With r2SCAN meta-GGA, we obtain for HfGe (Pnma) a total magnetic moment per atom of 0.00 μ_B/atom.
Calculations on YCoGa3Ge (No. 139) with r2SCAN meta-GGA (remark: the magnetic order is undecided) yield a total magnetic moment per atom of 0.12 μ_B/atom.
With r2SCAN meta-GGA, we obtain for Gd3CuO6 (P-1) a total magnetic moment per atom of 0.00 μ_B/atom.
Calculations on La5Cu6 (Cmmm) with r2SCAN meta-GGA (remark: the magnetic order is undecided) yield a total magnetic moment per atom of 0.09 μ_B/atom.